Simulation summary

monoclinic In3 Sc1 Se6 Y2 (C2/m) was studied in r²SCAN+rVV10, where its elastic modulus c46 equals 10.9 GPa.
Within DFT-HSE06, triclinic C₂H₆OSe (P-1) is found to have a calculated E_gap of 5.15 eV.
TaPd4Pt4 (I4/mmm) was studied in DFT-r2SCAN, where its bulk modulus B_0 equals 231 GPa.
Within DFT-r2SCAN, tetragonal Au2 Ca5 In1 (I4/mcm) is found to have a NN Au–Au separation of 2.91 angstrom, a nearest-neighbour bond length d(Ca–Au) of 3.08 angstrom and a nearest-neighbour bond length d(Ca–In) of 3.39 angstrom.
Within r²SCAN+rVV10, monoclinic F6 Ge1 Zr1 (P2/c) is found to have a slope of E_g versus pressure of -44.8 meV/GPa, a calculated band gap volume deformation potential of 1.46 eV, a calculated derivative of the smallest direct gap with respect to ln V of 1.50 eV and a K of 32.5 GPa.
orthorhombic Ca1 Cu1 Si3 Sr1 (Fmmm) was studied in DFT-r2SCAN, where its absorption cross section per unit volume of a small sphere in water from 400 to 700 nm equals 10 μm²/μm³ and its absorption cross section per unit volume of a small sphere in water from 700 to 1350 nm equals 5.7 μm²/μm³.
Within DFT-r2SCAN, orthorhombic Ba1 Cu1 Mg2 S4 (Cmcm) is found to have an elastic modulus c11 of 114 GPa, an elastic modulus c12 of 55.3 GPa, an elastic modulus c13 of 33.7 GPa, an elastic modulus c22 of 101 GPa, an elastic modulus c23 of 51.8 GPa and an elastic modulus c33 of 85.1 GPa.
monoclinic As2 Ba4 Bi5 (P2/m) was studied in r²SCAN+rVV10, where its Bader volume averaged over Ba sites equals 29.2 Å3, its Bader volume averaged over Bi sites equals 41.7 Å3 and its Bader volume averaged over As sites equals 31.1 Å3.
Within DFT-r2SCAN, Ca3Zn3Si (C2/m) (remark: metallic, and in good metals electrons carry most of the heat) is found to have a Pugh's ductility index (B/G) of 1.74, a v_l of 4.79 km s⁻¹, a transverse sound velocity of 2.74 km s⁻¹, a mean acoustic wave velocity of 3.04 km s⁻¹, a Debye temperature (Θ_D) of 317 K and a minimum lattice contribution to the thermal conductivity of 0.70 W/m-K.
Within DFT-r2SCAN, monoclinic Cu3 In2 O16 P4 (P2₁/c) is found to have a bulk modulus B_0 of 96 GPa.
Within DFT-r2SCAN, orthorhombic Hf1 Rh6 Y5 (Immm) is found to have a shear elastic modulus of 33.4 GPa, an elastic modulus of 92.0 GPa, a Poisson's ratio of 0.38, a density ρ of 8.81 g/cc, a K of 125 GPa and an elastic anisotropy index Aᵁ of 0.22.
tetragonal Ba1 S4 Tl1 U1 (I4mm) was studied in r²SCAN+rVV10, where its energy above the convex hull equals 59 meV/atom, its E_coh per atom equals 4.85 eV per atom, its density ρ equals 5.61 g/cc and its energy of formation including the spin-orbit interaction equals -1.572 eV per atom.